First-principles data

Compound & Symmetry & Case & expt. & Functional & Result \\
\hline
hexagonal AlBNSb & P-6m2 & - & - & r²SCAN+D3(BJ) & formation energy 0.30 eV/atom \\
hexagonal Ag3Sb & P-6m2 & +1% biaxial strain parallel to (0001) & - & AM05 & energy relative to the unstrained cell 1.307 meV/atom; mean in-plane stress, positive in tension 1.116 GPa \\
trigonal Ti2VS2Se4 & P3m1 & +1.5% [1-100] uniaxial strain, lateral dimensions fixed & - & PBE+D3(BJ) & net magnetic moment 0.11 μB/atom \\
cubic ZrS2 & Fm-3m & - & ZrS2 (P-3m1): band gap = 1.7 eV & LDA+SOC & calculated band gap 0.00 eV \\